compound & space group & case & method & remark & result \\
\hline
VC (vanadium carbide) & Fm-3m & O bound to the V vacancy, O adjacent to 5 V, with C of the host shifted off the regular lattice sites & r2SCAN meta-GGA & not checked against measurements; run without spin, though r2SCAN would give the crystal moments; the lone vacancy reconstructs, with host C displaced off the lattice sites & vacancy trapping energy of interstitial oxygen neglecting zero-point energy (positive when trapping is favorable) 3.68 eV; interstitial O–vacancy binding energy including zero-point energy (positive = attractive) 3.67 eV \\
gas-phase dissociative ionization e⁻ + GeMe3(dmp) → GeMe3 + dmp⁺ (rearranged) + 2 e⁻ & - & dmp: 3-dimethylaminopropyl & B2GP-PLYP-D3(BJ)//ωB97X-D3(BJ) & not checked against measurements & 0 K thermochemical threshold energy 8.23 eV \\
added yttrium atom in amorphous silicon oxycarbide with 9% C and no H & - & defect charge +3, energetically preferred site of each cell, arithmetic mean over cells & r2SCAN meta-GGA & this method missed its lab check; the glass is a bond-switching model & minimum interatomic distance to Y 2.19 angstrom \\
extra Ir atom in borosilicate glass with four B to 15 Si & - & defect charge -1, energetically preferred site of each cell, arithmetic mean over cells & r2SCAN meta-GGA & this method missed its lab check; the glass is a bond-switching model & minimum interatomic distance to Ir 1.98 angstrom \\
unmodified HfO2(001) in the monoclinic phase & - & ordered monolayer of the carboxylic acid C13H10O2 (R-COOH → RCOO* + H*, R = biphenyl-4-yl, H* on a surface anion), 2-molecule cell, 2.53 molecules/nm² & optB88-vdW on rev-vdW-DF2 geometries & not checked against measurements; the surface may rebuild to a lower form; includes a rearrangement of the surface & grafting energy per molecule from the vapour onto the ungrafted surface (favourable when negative) -3.45 eV \\
beta-Ga2O3 & C2/m & Mg on Ga's site next to Zn on Ga's site, charge 0, spin 1, on the Ga site with 4 O at a mean 1.84 Å and the Ga site with 6 O at a mean 2.00 Å, about C1 symmetry, nucleus: O with 3 Ga at 1.86 to 2.00 Å, 2.49 Å from the atom with the most spin & DD-PBE0 on HSE06 geometries & the ground state is unsure & ¹⁷O isotropic hyperfine coupling constant -17.3 MHz; anisotropic ¹⁷O hyperfine coupling constant b (A∥ = a + 2b) -11.6 MHz; ¹⁷O C_Q 3.39 MHz; spin-up minus spin-down electron count in the atom's Voronoi cell 0.131 electrons \\
single interstitial Ir atom in a-Nb2O5 & - & Fermi level in the centre of the gap & PBEsol on r²SCAN geometries & not checked against measurements; a learned potential made the glass & energetically favoured charge state 3 e \\
substitutional W on the Al sublattice at the L12 Al3Sc Σ11[1-10](113) STGB & - & one segregated atom for every 1.11 nm² of boundary & DFT (PBEsol) & not checked against measurements & effect of solute on work of separation, per solute atom, Rice-Wang (positive = cohesion-enhancing, negative = embrittling), ground-state solute site on either fracture surface 0.23 eV \\
MgO (magnesium oxide) & - & O self-interstitial, net magnetization 1 μB (q = -1), 0 μB (q = -2) & HSE06 hybrid DFT & one charge is never the lowest (negative U); such values missed their lab check & Franck–Condon relaxation energy in charge state -1 after a vertical transition from charge state -2 2.37 eV; Franck–Condon relaxation energy in charge state -2 after a vertical transition from charge state -1 2.73 eV \\
4H-SiC & P63mc & Si on C's site next to Si on C's site, 4H polytype, charge 0, Cs symmetry, local vibrational mode: the 4th highest of 5, in a phonon gap & r2SCAN meta-GGA & its lab check passed, but had no case like this & change in harmonic wavenumber when the defect's silicon-28 atom is replaced by silicon-30 -2.5 cm^-1 \\
bare Ti(0001) substrate & - & ordered monolayer of the phosphonic acid C12H27O3P (R-PO(OH)2 → RPO3H* + ½ H2, R = dodecyl), 2-molecule cell, 3.85 molecules/nm² & rev-vdW-DF2 & not checked against measurements; r2SCAN+rVV10's magnetism here may be an artefact & bare-substrate work function 4.57 eV \\
yttrium aluminum garnet (Y3Al5O12) & - & Cr at an interstitial site & DD-RSH-CAM & a lower state may be missing; less sure for a partly filled d or f shell; the host's gap may be too wide; this method missed its lab check & (3+/4+) thermodynamic transition level above the valence band edge 1.21 eV; (3+/4+) thermodynamic transition level below the conduction band edge 6.87 eV; (2+/3+) thermodynamic transition level above the valence band edge 4.16 eV; (2+/3+) thermodynamic transition level below the conduction band edge 3.92 eV; (+/2+) thermodynamic transition level above the valence band edge 6.09 eV; (+/2+) thermodynamic transition level below the conduction band edge 1.99 eV \\
protolytic elimination of CH4 from AlH2(CH3) + H2 to form AlH3 in the gas phase & - & - & ωB97X-D3(BJ) & - & Δ_rS(298 K, 1 bar) -7.2 J/(mol K); reaction zero-point energy change ΔE_ZPE 13.7 kJ/mol \\
surface step [CH3][N]1[Si]2[N]([CH3])[C]12[CH3]* → cyclo[C(CH3)N(CH3)SiN(CH3)]* on Co(0001) & - & - & rev-vdW-DF2 & this method missed its lab check; an earlier saddle may be higher; further bonds break past the saddle & reaction barrier measured from the adsorbed reactant 0.63 eV \\
*MoO2F2 → *MoOF2 + *O on CO*-precovered Mo(110), 10.7 CO* nm⁻² & - & A = 1.12 nm² & optB88-vdW//rev-vdW-DF2 & the same calculation in rev-vdW-DF2 missed its lab check on clean surfaces' barriers; the layer rearranges into a higher form than its reference, and a lower one may exist & reaction barrier measured from the adsorbed reactant 1.08 eV \\
ordered Ga0.25Al0.75P & P-43m & Hf atom occupying an Al lattice site, chemically ordered alloy & DD-RSH-CAM & a further charge may be stable; this method missed its lab check & most positive thermodynamically stable charge state 1 e; lowest thermodynamically stable charge state 0.00 e \\